First-principles data

## intermetallic Na₃Bi (Fm3̄m), Ge replacing Bi, 1 out of 8
PBE+D3 results
cell spin magnetic moment: 1.073 μ_B
largest atomic spin magnetic moment: 0.431 μ_B

## ordered KTa₀.₅Nb₀.₅O₃ (P4/mmm), neutral native O interstitial, 30-atom supercell
DFT-PBE results
cell spin magnetic moment: 2 μ_B
largest atomic spin magnetic moment: 1.262 μ_B

## Al6C3N2 (R-3m), Cl substituting for N, 1 in 6
DFT-r2SCAN results
remark: doubtful: the moment doesn't fit the electron count, so bands are partly filled on this k-mesh
cell spin magnetic moment: 1.009 μ_B
largest atomic spin magnetic moment: 0.018 μ_B

## gold bromide AuBr, Se replacing Br in a sheet, 1 out of 18
DFT (LDA) results
remark: doubtful: the moment doesn't fit the electron count, so bands are partly filled on this k-mesh
cell spin magnetic moment: 0.641 μ_B
largest atomic spin magnetic moment: 0.160 μ_B

## B3 MgTe, Bi replacing Te, 1 out of 16
PBEsol+D3 results
cell spin magnetic moment: 0.995 μ_B
largest atomic spin magnetic moment: 0.191 μ_B

## hexagonal La₂O₃, N replacing O (4-fold site), 1 out of 18
DFT-PBEsol results
cell spin magnetic moment: 1 μ_B
largest atomic spin magnetic moment: 0.437 μ_B

## spinel CdAl2S4 (Fd-3m), As substituting for S, 12.5% As
DFT-PBEsol results
remark: doubtful
cell spin magnetic moment: 0.350 μ_B
largest atomic spin magnetic moment: 0.094 μ_B

## 3C-CSi, As replacing C, 1 out of 27
TASK results
remark: doubtful
cell spin magnetic moment: 0.333 μ_B
largest atomic spin magnetic moment: 0.005 μ_B